Simulation summary

Q: What does DFT (PBEsol) give for Ca2GeO4 (P21/c)?
A: The E_form is -2.6 eV atom⁻¹.

Task: estimate the MACE-MPA-0 (machine-learned potential) result for TaNbPt2SSe7 (Pm) (remark: doubtful: it includes the strain energy of another functional's geometry).
Answer: E_form -0.5 eV atom⁻¹

Measurements on LiF (Fm-3m) find a formation enthalpy of -147.45 kcal/mol (single crystal, 298.15 K).
Q: What does DFT (PBE) give for lithium fluoride (Fm-3m) (remark: doubtful: it includes the strain energy of another functional's geometry)?
A: The E_form is -2.9 eV atom⁻¹.

Q: What does PBE+D3(BJ) give for ordered Ga0.5Al0.5P (Cm) (remark: doubtful: it includes the strain energy of another functional's geometry)?
A: The E_form is -0.5 eV atom⁻¹.

When ZnTiO3 (R-3) is measured, the formation enthalpy is -309.1 kcal/mol, or -2.681 eV/atom (298 K).
Q: What does DFT (PBEsol) give for ilmenite-type zinc metatitanate?
A: The E_form is -2.5 eV atom⁻¹.

Task: estimate the BLYP result for TaTiSiGe (Pmmn) (remark: doubtful: it includes the strain energy of another functional's geometry).
Answer: E_form -0.1 eV atom⁻¹

Q: What does SevenNet-0 (machine-learned potential) give for FePdSnPb3 (C2)?
A: The E_form is 0.0 eV atom⁻¹.

Q: What does DFT (PBEsol) give for Ag5Sr (P6/mmm)?
A: The E_form is -0.2 eV atom⁻¹.

Task: estimate the PET-OMAD-S+D3(BJ) (machine-learned potential) result for ordered Al0.75In0.25P0.5As0.5 (Fmm2).
Answer: E_form -0.4 eV atom⁻¹

Q: What does MACE-MPA-0 (machine-learned potential) give for Ga3PAs2 (Imm2)?
A: The E_form is -0.4 eV atom⁻¹.

Task: estimate the rSCAN result for BiAgCs2I4Br2 (I4/mmm) (remark: doubtful: it includes the strain energy of another functional's geometry).
Answer: E_form -1.2 eV atom⁻¹

Task: estimate the PET-MAD-S 1.6 (machine-learned potential) result for ZrCdS3 (R-3c).
Answer: E_form -1.3 eV atom⁻¹

Task: estimate the MACE-MPA-0 (machine-learned potential) result for ordered Sc0.5In0.5N (R-3m).
Answer: E_form -0.8 eV atom⁻¹

Q: What does DFT (PBE) give for an ultrathin sheet of Bi6Te6Se2S (remark: doubtful: it includes the strain energy of another functional's geometry)?
A: The E_form is -0.3 eV atom⁻¹.

Task: estimate the DFT (PBE) result for CsRbH4P2O8 (Pm).
Answer: E_form -1.8 eV atom⁻¹

Task: estimate the DFT (PBE) result for Mo3TaS4Se4 (P3m1) (remark: doubtful: it includes the strain energy of another functional's geometry).
Answer: E_form -0.8 eV atom⁻¹